First-principles data

At the r²SCAN+rVV10 level, a surface Ru atom (bonded to 6 Al and 4 Ru, and to Si and Br of the adsorbate; 0.2 Å above the adsorbate-free surface's top heavy atom) beside reacted SiBr4 (split into BrSi (on Ru), 2 × Br (on Al and Ru) and Br (on Ru)) on clean RuAl(110) (1.00 nm⁻² coverage) (remark: other products may be lower) shows a shortest bond length Ru-Al of 2.57 Å, a longest bond length Ru-Al of 2.77 Å, a shortest bond length Ru-Ru of 2.92 Å, a longest bond length Ru-Ru of 3.14 Å, a bond length Ru-Si (to the adsorbate) of 2.30 Å and a bond length Ru-Br (to the adsorbate) of 2.57 Å.